tetragonal Zr2PdSb3 (P-4m2, no. 115), +1.5% (001) biaxial strain / MS-B86bl / calculated energy band gap: 0.00 eV
tetragonal Rh2Cu (I4/mmm, no. 139) / TM / density of electronic states g(E) within roughly 0.2 eV on either side of the Fermi level: 1.423 states/eV per atom / Fermi velocity averaged over the Fermi surface: 3.198 10⁵ m/s
cubic carbon ditelluride (CTe2) (Pa-3, no. 205), P = 1.5 GPa / rev-vdW-DF2 / mean atomic volume: 32.1 Å3/atom
MnIr3 (P2/m) / SevenNet-l3i5 (machine-learned potential) / maximum zone-centre vibrational frequency of the computational cell: 256.7 1/cm
trigonal ordered K0.5Na0.5AgSe (P-3m1, no. 164) / MS-PBEl / formation energy: -0.64 eV atom⁻¹
InAl3P2Sb2 (P-4m2) / DFT-LDA / average electron effective mass: 0.30 m₀
Y3TaN4 (Cmmm) / r2SCAN meta-GGA / formation energy: -1.76 eV atom⁻¹
Hg2SSe (P3m1) / PET-OMat-S (machine-learned potential) / mean atomic volume: 28.9 Å3/atom
YZrC2 (P4/mmm) / DFT (PBEsol) (remark: doubtful) / electron-phonon interaction constant lambda: 0.449
WMo2O8 (P-3m1), +3% biaxial strain in the (0001) plane, other dimensions held / vdW-DF-cx (remark: doubtful: it relaxed to a cell whose proportions differ from the given one's by over 8%) / density of electronic states g(E) within roughly 0.4 eV on either side of the Fermi level: 0.329 states/eV per atom / strain energy per atom: 19.21 meV/atom / mean biaxial stress (tension positive): 6.671 GPa
tetragonal Ir3Zn (I4/mmm, no. 139) / HSE06 hybrid DFT / bulk modulus K: 307 GPa
tetragonal AgIn2PSe2 (I-4m2, no. 119), +1% biaxial (001) strain at constant perpendicular cell length / optPBE-vdW / lowest optical phonon frequency at Γ (imaginary shown as negative): 27.67 1/cm